Computed values

At the DFT-r2SCAN level, chlorine at an interstitial site in Ni3Si [#221] (energetically preferred site, Cl with 6 neighboring Ni) shows a shortest Cl-Ni distance of 1.99 Å and a distance of Cl from the nearest ideal Ni site of 1.47 Å.